Simulation summary

CCHCHCO* + O* -> CCCHCO* + OH* on Mo (110)
functional: RPBE//rev-vdW-DF2
reaction barrier referenced to the separately adsorbed reactants: 2.14 eV

reaction Ru(cymene)(chd)* + O* → Ru(cyclo[C(CH(CH3)2)CHCHC(CH2)CHCH])(chd)* + OH* on Ru(0001), chd: 1,3-cyclohexadiene, cymene: p-cymene
functional: r2SCAN+rVV10//rev-vdW-DF2
remark: the same calculation in rev-vdW-DF2 missed its lab check
reaction barrier referenced to the separately adsorbed reactants: 1.52 eV

CH3C(O)CHC(O)CH3(a) + O(a) → CH3C(O)CHC(CH2)O(a) + OH(a) on the Rh(111) slab, acac: acetylacetonate
functional: RPBE//rev-vdW-DF2
reaction barrier referenced to the separately adsorbed reactants: 1.17 eV

the reaction Ir(acac)(CO)2* + O* → Ir(CH3C(O)CC(CH3)O)(CO)2* + OH* on Ir(111), acac: acetylacetonate
functional: optB88-vdW//rev-vdW-DF2
remark: the same calculation in rev-vdW-DF2 missed its lab check
reaction barrier referenced to the separately adsorbed reactants: 1.64 eV